[RPBE//rev-vdW-DF2] H2(ads) → 2 H(ads) on Ru(10-15) with 11.8 preadsorbed O atoms per nm², supercell area of 1.35 nm² (remark: the search may have missed a lower arrangement of the layer; no saddle, and the path may rise further): energy of the proposed path's top above the separately adsorbed products = 0.07 eV, energy of the proposed path's top relative to the gas-phase reactant = 0.27 eV